Simulation summary

Formula  Symmetry  Functional  Average bond length from Sr to its 5 closest atoms [Å]
SnPbSr2O6  C2/m, No. 12  DFT (PBE)  2.581
Ba3SrBiSb  Imm2  DFT (PBEsol)  3.574